Compound  Space group  Case  Theory  Result
trigonal CdSeTeZn  P3m1  +2.25% biaxial strain in the (11-20) plane, other dimensions held  LDA  computed electronic band gap 0.49 eV
rhombohedral Ba4HfO6  R-3c  +1% biaxial strain in the (0001) plane  PBE  mean atomic volume 18.8 Å^3/atom
CaHfO2S  P4/mmm  at 6 GPa  GW (G0W0@PBE)  computed electronic band gap 3.57 eV
alpha-SnO  P4/nmm  +0.8% biaxial strain in the (001) plane  LDA  electronic density of states near the Fermi level (within about 0.2 eV) 0.039 states/eV per atom; energy difference ΔE with respect to the unstrained lattice 1.196 meV atom⁻¹; ⟨σ∥⟩ (tension positive) 1.494 GPa